DFT results

1. ScAlN₂ (Cm, #8): DFT-r2SCAN conduction-band effective mass 0.38 m₀
2. CdHgS₂ (Pca2₁, #29): DFT-r2SCAN computed bandgap energy 0.68 eV
3. WMoS₂Se₂ (Cm, #8), neutral S on the W site, periodic cell with 36 atoms: r2SCAN+rVV10 (remark: doubtful: the moment doesn't fit the electron count, so bands are partly filled on this k-mesh) cell spin magnetic moment 0.667 μ_B, maximum site-projected spin moment 0.095 μ_B
4. Al (I4/mmm, #139), substitutional Ag impurity, 1 out of 36: DFT (LDA) DOS near E_F (about ±0.4 eV) 0.398 states/eV per atom
5. PdAl, (001) surface slab, ~7 Å thick: DFT-PBEsol DOS near E_F (about ±0.2 eV) 0.316 states/eV per atom
6. rhombohedral GeTe(112̄0), 10.4 Å thick: SCAN computed minimum vertical band gap 0.605 eV
7. SiGe (R3̄m, #166): PBE0@PBE computed maximum bandgap in the neighbourhood of the Fermi energy 1.551 eV, computed energy separation between the highest filled and lowest empty states 1.551 eV; vs experiment: Si0.5Ge0.5 (alloy, amorphous): optical gap = 1.45 eV (film, hydrogenated a-Si,Ge:H, about 50 at.% Ge, glow discharge, Tauc plot)
8. zinc-blende GaAs (F-43m), (110) surface, 12.2 Å film: HSE06@PBE computed bandgap energy 1.41 eV; vs experiment: bulk GaAs (sphalerite, F-43m): band gap = 1.43 eV (at Γ)
9. WMoS₂Te₂ (Cm, #8): PET-OMat-S+D3(BJ) (machine-learned potential) min. optical phonon freq. at Γ (imag. as negative) 109.7 cm^-1
10. NbSnS2Se2 (Pm), sheet, 1 layer: rev-vdW-DF2 (remark: doubtful: it includes the strain energy of another functional's geometry) enthalpy of formation -0.54 eV per atom
11. SnGeBi₄Te₈ (C2/m, #12), 2D slab, N = 2 layers: DFT-HSE06 E_vac − E_CBM 4.31 eV
12. Fe3Ni (Cmmm), (010) surface, 5.8 Å film: WC net magnetic moment μ 2.17 μB per atom
13. Sr₄HfZrTi₂O₁₂ (I4/mmm, #139): MACE-MPA-0 (machine-learned potential) frequency of the highest optical mode at Γ in the computed cell 845.6 cm^-1
14. SiPb(112̄0) (P6₃mc, #186), 4.4 Å thick: PBE+D3(BJ) ionization potential 4.68 eV
15. Ge3Si2C (Cm), neutral Si vacancy (next to 1 C), 36-atom cell, from the pure elements: MS2 (remark: doubtful: it includes the strain energy of another functional's geometry) formation enthalpy 2.40 eV
16. Ti₂NbCN₂ (Imm2, #44), P substituting for N (site 2 of 2), 25% P doping: LDA+SOC DOS near E_F (about ±0.4 eV) 0.373 states/eV per atom
17. AlCu(110) (P4/mmm, #123), 15.8 Å thick: DFT-PBEsol electron work function 4.58 eV
18. FeCoAs₂(100) (Pmn2₁, #31), 10.2 Å thick: DFT-PBE (remark: doubtful) DOS near E_F (about ±0.2 eV) 0.848 states/eV per atom
19. NbV2Si6 (C222), (001) surface, 12.9 Å film: DFT-PBE DOS near E_F (about ±0.2 eV) 0.660 states/eV per atom
20. WZ AlAs, neutral vacancy on the As sublattice, As-rich case, periodic cell with 48 atoms: PBE+D3(BJ) (remark: doubtful: it includes the strain energy of another functional's geometry) formation enthalpy 4.40 eV
21. CuCrS₂ (R3m, #160), neutral Cu on the Cr site, 28-atom supercell, referenced to the pure elements: DFT (LDA) (remark: doubtful: it includes the strain energy of another functional's geometry) formation enthalpy 1.42 eV
22. rock-salt SrS(110) (Fm3̄m, #225), 16.9 Å thick: HSE06@PBE ionization potential 4.83 eV
23. Ba₄Pd₈P₃NSb₄ (I4mm, #107): DFT-PBE (remark: doubtful) DOS near E_F (about ±0.4 eV) 0.432 states/eV per atom
24. CGeSi₄(100) (Imm2, #44), 3.6 Å thick: DFT-PBE (remark: doubtful: it includes the strain energy of another functional's geometry) E_surf 0.83 J/m^2
25. ZrGeO₄ (I4̄m2, #119), Nb substituting for Zr, 1 out of 5: DFT-PBE (remark: doubtful) cell spin magnetic moment 0.227 μ_B, maximum site-projected spin moment 0.149 μ_B
26. HfZr₃O₈ (Amm2, #38), Ta substituting for Zr (site 1 of 2), 1 out of 6: DFT-PBE cell length a 3.621 angstrom, unit-cell edge length b 7.220 angstrom, unit cell dimension c 10.47 angstrom, average bond length at the dopant site (4 nearest neighbors) 2.004 angstrom, relative variation of the volume per atom -0.672 %
27. zinc-blende CdS (F4̄3m, #216): Stillinger-Weber (force field) VRH shear modulus G 41.66 GPa, Young's modulus E in the Hill approximation 101.8 GPa, C11 108.0 GPa, C12 37.56 GPa, C44 46.58 GPa, VRH Poisson's ratio 0.222; vs experiment: CdS (P63mc): shear modulus = 15 GPa; CdS (hexagonal, P63mc): Young's modulus = 42 GPa (polycrystal, 293 K), Poisson's ratio = 0.38 (polycrystal, 293 K)
28. TaC (F-43m): DFT-PBEsol cell length a 4.793 angstrom, volumetric mass density 11.64 g/cm³, mean nearest-neighbour distance 2.075 angstrom, shortest interatomic distance 2.075 angstrom; vs experiment: TaC (fcc, Fm-3m): density = 14.48 g/cm³
29. Ta₄N₄SeS₃ (I4mm, #107), neutral vacancy on the N sublattice, 24-atom supercell, referenced to the pure elements: PET-MAD-S 1.6 (machine-learned potential) formation enthalpy 2.19 eV
30. CdHgSSe (P3m1), neutral Cd vacancy, 36-atom cell: DFT-PBE average outward displacement of the defect's nearest neighbors -0.080 angstrom, maximum host-atom displacement Δr_max 0.235 angstrom
31. rutile TiO₂(110), 16.2 Å thick: SevenNet-l3i5 (machine-learned potential) E_surf 0.54 J/m^2; vs experiment: TiO2 (rutile, P42/mnm): mean surface energy = 2.2 J/m² (calorimetry)
32. ScGaAlN3 (P3m1): DFT-PBEsol computed maximum bandgap in the neighbourhood of the Fermi energy 1.292 eV, computed energy separation between the highest filled and lowest empty states 1.292 eV